Simulation summary

| Compound | Symmetry | Case | Functional | Remark | net magnetization [μB per atom] | expt. |
|---|---|---|---|---|---|---|
| NaBa3Ru2O9 | P63/mmc | - | r2SCAN meta-GGA | not the ground state | 0.33 | - |
| EuO | Fm-3m | +1% uniaxial strain along [111] | DFT-LDA | - | 3.45 | unstrained EuO (Fm-3m): saturation moment per atom = 3.4 μB (ground state) |
| Fe₂LaO₆Sr | R32 | - | revTPSS | - | 0.65 | - |
| HfNiO₃ | R-3 | FM | SCAN | - | 0.40 | - |